Calculated properties

GdVO3 (Pnma), (001) surface, 10.5 Å film
functional: HSE
remark: not the ground state; doubtful
electron affinity: 2.19 eV

(100)-oriented As2 Ba1 O8 V1 surface (C2/m, #12), 4.1 Å thick
functional: HSE
electron affinity: 5.79 eV

Mg2ZnHgSe4 (Cm)
functional: DFT-LDA
calculated energy band gap: 0.85 eV

(110)-oriented intermetallic Mg$_4$TiPt$_5$ surface (P4/mmm, #123), 6.2 Å thick
functional: GGA-PBEsol
density of states N(E) averaged over approximately E$_F$ ± 0.2 eV: 0.543 states/eV per atom

VW3N4 (Pmm2), neutral C interstitial, 32-atom cell, from the pure elements
functional: r²SCAN
remark: doubtful
formation energy E$_f$: 3.67 eV

Cu2ZnSnS4 (Pmn21)
functional: HSE
calculated occupied-unoccupied gap: 1.228 eV

Al3 As5 Ga3 P1 (Pmm2, #25), zinc incorporated on the gallium sublattice (next to 3 As and 1 P), 1/6 substitution
functional: r²SCAN
unit-cell edge length a: 3.978 Å
length of lattice vector b: 11.99 Å
unit-cell parameter c: 5.621 Å
avg. dopant–NN distance (4 neighbors): 2.423 Å
atomic volume change ΔΩ/Ω$_0$: -0.174 %

(100)-oriented Cd1 Se4 Te1 Zn4 surface (I$\bar{4}$m2, #119), 6.2 Å thick
functional: r²SCAN
VBM depth below vacuum: 5.53 eV

Au1 O2 Po1 Rb5 (P4/mmm, #123), neutral antisite rubidium on the gold sublattice, 36-atom host supercell
functional: DD-r²SCANH
calculated max. energy gap near E$_F$: 2.774 eV
calculated occupied-unoccupied gap: 2.774 eV

PtGaSi (P4/nmm), (100) surface, 10.3 Å film
functional: DFT-LDA
remark: doubtful: it includes the strain energy of another functional's geometry
surface energy: 1.37 J/m^2

lithium copper oxide Li$_3$Cu$_2$O$_4$ (C2/m, #12)
functional: MACE-MPA-0 (machine-learned potential)
ΔH$_f$: -1.39 eV atom⁻¹

intermetallic WPt$_5$ (R32, #155), neutral antisite platinum on the tungsten sublattice, 24-atom host supercell
functional: HSE
density of states N(E) averaged over approximately E$_F$ ± 0.4 eV: 0.688 states/eV per atom

intermetallic Cu$_8$Al (I4/mmm, #139)
functional: EAM (force field)
bulk elastic modulus: 144 GPa

intermetallic Sr$_2$Ag$_3$Zn$_4$Sn (P$\bar{4}$m2, #115), neutral silver vacancy (4-fold site), 30-atom host supercell
functional: HISS
density of states N(E) averaged over approximately E$_F$ ± 0.4 eV: 0.362 states/eV per atom

Hf6 S1 Te1 (I222, #23)
functional: SevenNet-l3i5 (machine-learned potential)
atomic volume: 20.7 Å³ per atom

Sr3P2 (P-3m1)
functional: HSE
calculated energy band gap: 1.19 eV

K2Pd3Te4 (Fmmm), (001) surface, 20.2 Å film
functional: HSEsol
electron affinity: 3.08 eV

Mn3Fe2Ge3 (P63/mcm), Os substituting for Fe, 1 in 8
functional: r²SCAN+rVV10
substitution energy E$_{sub}$: 0.58 eV

(10$\bar{1}$0)-oriented intermetallic CoAuCu$_4$Sn$_6$ surface (P$\bar{3}$m1, #164), 3.5 Å thick
functional: HISS
calculated energy band gap: 0.00 eV

InGa4P2Sb3 (Cm), As substituting for Sb (next to 2 Ga and 2 In), 1 in 9
functional: HSE
remark: doubtful: the average over energy may be far from the value at the Fermi level itself, and can even change the other way
density of states N(E) averaged over approximately E$_F$ ± 0.4 eV: 0.005 states/eV per atom

hafnium indium nitride Hf$_4$InN (P2/m, #10)
functional: AM05
remark: doubtful: the average over energy may be far from the value at the Fermi level itself, and can even change the other way
density of states N(E) averaged over approximately E$_F$ ± 0.4 eV: 0.614 states/eV per atom

intermetallic Ti$_3$MoAl$_2$ (P$\bar{3}$m1, #164)
functional: MACE-MPA-0 (machine-learned potential)
elastic constant C$_{44}$: 58.85 GPa
Poisson's ratio ν$_H$ in the Hill approximation: 0.309
longitudinal sound speed in the polycrystalline material: 6.684 km s⁻¹
shear sound speed (polycrystalline): 3.514 km s⁻¹
elastic Debye temperature θ$_D$: 465.9 K

Mo3 Nb1 S1 Se7 (P3m1, #156)
functional: SCAN+rVV10
density of states N(E) averaged over approximately E$_F$ ± 0.4 eV: 0.207 states/eV per atom

Mg2SeTe (I-42d), (110) surface, 8.8 Å film
functional: r²SCAN+D4
surface energy: 0.51 J/m^2